First-principles data

tetragonal Ni₂ZrSi₂(100) surface (P4/nmm), 7.6 Å thick by r2SCAN -> surface energy 2.05 J/m2
Mg4Pt2Ag (R-3m), (0001) surface, 14.2 Å film by LDA+SOC -> surface energy 1.05 J/m2
cubic PtRuP(110) surface (F4̄3m), 7.8 Å thick by r2SCAN -> surface energy 1.80 J/m2
monoclinic Ni₂TiHf(100) surface (P2₁/m), 4.7 Å thick by PBEsol -> surface energy 1.90 J/m2